Calculated properties

1. PbCdSn2Sb4 in I-4, No. 82: HSE theoretical energy gap 0.00 eV
2. LaYCN2O2 in P3m1, at 20 GPa: evGW0@PBEsol theoretical energy gap 5.45 eV
3. ordered In0.5Al0.5BN2 in Pm, No. 6: optB88-vdW theoretical energy gap 2.24 eV
4. Co2RhNi3Mg6 in Immm, No. 71, +2% biaxial strain in the (001) plane: LDA theoretical energy gap 0.00 eV